## Ru2GaGe [No. 225]
Meep, on r2SCAN+rVV10 results
dense-line contrast of the mask: 99.3 %
reticle-induced offset in best focus between two pitches: 9.1 nm

## Lu3HfPt4Sn4 [No. 215]
Meep, on r2SCAN results
dense-line contrast of the mask: 95.0 %
reticle-induced offset in best focus between two pitches: 6.7 nm

## Ta3Ge [Pnma]
Meep, on r2SCAN results
dense-line contrast of the mask: 94.5 %
reticle-induced offset in best focus between two pitches: 6.4 nm

## ZnHf4Se8 [No. 51]
Meep, on r2SCAN results
dense-line contrast of the mask: 97.4 %
reticle-induced offset in best focus between two pitches: 5.1 nm

## Ta3WNi4B4 [No. 25]
Meep, on r2SCAN results
dense-line contrast of the mask: 95.3 %
reticle-induced offset in best focus between two pitches: 6.4 nm

## Re2Al [I4/mmm]
Meep, on r2SCAN results
dense-line contrast of the mask: 92.1 %
reticle-induced offset in best focus between two pitches: 8.4 nm

## L21 Co2TaGa
Meep, on r2SCAN results
dense-line contrast of the mask: 92.9 %
reticle-induced offset in best focus between two pitches: 8.6 nm

## YCuSi [No. 194]
Meep, on r2SCAN results
dense-line contrast of the mask: 94.1 %
reticle-induced offset in best focus between two pitches: 9.0 nm

## Ta8InSn [No. 166]
Meep, on r2SCAN results
dense-line contrast of the mask: 92.0 %
reticle-induced offset in best focus between two pitches: 9.4 nm

## Ir3Ge2Te [No. 11]
Meep, on r2SCAN results
dense-line contrast of the mask: 95.3 %
reticle-induced offset in best focus between two pitches: 5.9 nm

## HfTa3B8 [No. 191]
Meep, on r2SCAN results
dense-line contrast of the mask: 96.5 %
reticle-induced offset in best focus between two pitches: 5.3 nm

## Nb2Mn3Ni [P63/mmc]
Meep, on r2SCAN results
dense-line contrast of the mask: 92.0 %
reticle-induced offset in best focus between two pitches: 13.3 nm